First-principles data

Task: estimate the r²SCAN result for a neutral vacant Fe site (Vac<sub>Fe</sub>) in L21 Co<sub>2</sub>FeSi.
Answer: net magnetic moment of the vacancy supercell relative to the pristine supercell -7.59 Bohr magnetons

Q: What does r²SCAN give for a neutral vacant In site (Vac<sub>In</sub>) in orthorhombic SrPtIn<sub>2</sub> [No. 63]?
A: The net magnetic moment of the vacancy supercell relative to the pristine supercell is 0.00 Bohr magnetons.

Q: What does r²SCAN give for a neutral vacant Al site (Vac<sub>Al</sub>) in monoclinic ordered Ga<sub>0.25</sub>Al<sub>0.75</sub>N [No. 6]?
A: The net magnetic moment of the vacancy supercell relative to the pristine supercell is 3 Bohr magnetons.

Q: What does r²SCAN give for a neutral O vacancy in Y2HfO5 [Cmcm]?
A: The net magnetic moment of the vacancy supercell relative to the pristine supercell is 0.00 Bohr magnetons.

Q: What does r2SCAN+U give for a neutral vacant Mo site (Va<sub>Mo</sub>) in rhombohedral V<sub>3</sub>MoO<sub>6</sub> [No. 146]?
A: The net magnetic moment of the vacancy supercell relative to the pristine supercell is 0.00 Bohr magnetons.

Q: What does HSE give for a neutral O vacancy in Ag2Zn(CO3)2 [R-3]?
A: The net magnetic moment of the vacancy supercell relative to the pristine supercell is 0.00 Bohr magnetons.

Q: What does r²SCAN give for a neutral vacant O site (Vac<sub>O</sub>) in orthorhombic Ca<sub>2</sub>PdO<sub>3</sub> [No. 71]?
A: The net magnetic moment of the vacancy supercell relative to the pristine supercell is 0.00 Bohr magnetons.

Task: estimate the r²SCAN result for a neutral vacant Nb site (Vac<sub>Nb</sub>) in tetragonal MgNbPt<sub>2</sub> [No. 123].
Answer: net magnetic moment of the vacancy supercell relative to the pristine supercell 0.00 Bohr magnetons